DFT results

1. NiCuBe2 (space group Fm-3m): DFT-PBE mass density 6.23 g/cm³, decomposition energy ΔEd (compound minus competing phases) 21 meV per atom, cohesive energy per atom 4.20 eV/atom, DOS at the Fermi level 0.38 per eV per atom
2. CuFe₂S₆ (space group Pmn2₁): r²SCAN+rVV10 mass density 4.75 g/cm³, decomposition energy ΔEd (compound minus competing phases) 39 meV per atom, cohesive energy per atom 4.02 eV/atom, DOS at the Fermi level 0.18 per eV per atom